Computed values

[PBEsol on HSE06 geometries] diamond cubic silicon in Fd-3m, defect pair of Pt on a lattice site and O in an interstitial position, charge -1, spin 1/2, about Cs symmetry, nucleus: Si with 1 Pt at 2.29 Å and 3 Si at 2.32 to 2.40 Å, 2.29 Å from the atom with the most spin (remark: not a gapped ground state in this method; sensitive to the k-mesh): spin-up minus spin-down electron count in the atom's Voronoi cell = 0.019 electrons
[HSE06 hybrid DFT] O vacancy near the o-Hf0.5Zr0.5O2(100)/a-SiO2 interface, d = 4.4 Å from interface 1 into a-SiO2, local coordination 2 × Si (remark: one site in one model; this method missed its lab check): a_iso (29Si, atom with the most spin, q = +1) = -1215.4 MHz
[HSE06-D3//r²SCAN+rVV10] Ta(NMe2)5 adsorbed on β-Si3N4(0001) with 6.0 OH and 6.0 NH per nm², adsorbed without dissociation, 0.67/nm² (remark: not checked against measurements; the surface is metastable, as it has a lower form; at best metastable, as a reacted form is lower in r2SCAN+rVV10): adsorption energy (negative if bound) = -0.96 eV
[PBE0-D3(BJ)/SMD//B3LYP-D4 with no outer waters] [Au(NH3)3(H2O)]³⁺ + NH3 ⇌ [Au(NH3)4]³⁺ + H2O in water (remark: the same calculation in ωB97M-V/SMD missed its lab check; the method's mean absolute error on like measurements is 8.8 log units): lg K for complex formation at 25 °C = 17.1
[B2GP-PLYP-D3(BJ)//ωB97X-D3(BJ)] gaseous WBr2, name: tungsten dibromide (remark: not checked against measurements): vertical IP = 7.95 eV, IE_ad = 7.75 eV, vertical first electron affinity = 1.84 eV
[DFT-LDA] zinc blende AlN with Ca on 25% of the cation sites and Zr on 25% of the cation sites, stress-free, one quasi-random Al24Ca12Zr12N48 cell (remark: not checked against measurements): lattice constant a = 4.684 Å
[ωB97X-D3(BJ)] transition structure for the gas-phase conversion of Si(OCH3)3(CH2CH2CH3) and SiF(OSiH3)3 into SiF(OCH3)2(CH2CH2CH3) and Si(OCH3)(OSiH3)3, singlet path; second reactant: a molecular model of a fluoride; surface modeled: silica: d(Si–O) of the forming bond = 1.71 Å, Mayer bond order of the developing silicon–oxygen bond = 0.88
[ωB97M-V//ωB97X-D3(BJ)] electron-attachment-induced cleavage of vapor-phase MoO2H2 into neutral MoO2H and the atomic hydrogen anion (remark: not checked against measurements): thermodynamic threshold (T = 0 K) = 2.21 eV